Calculated properties

formula  space group  system  theory  remark  result
Be4Zn3CdS2Te6  Fmm2  -  GGA-PBEsol  -  volume per atom 23.3 Å³ per atom
CuMoNb2  P4/mmm, No. 123  Nb_Cu⁰, 32-site supercell, all Δμ = 0 relative to the elemental phases  HSE  doubtful: it includes the strain energy of another functional's geometry  defect formation enthalpy ΔHf 0.21 eV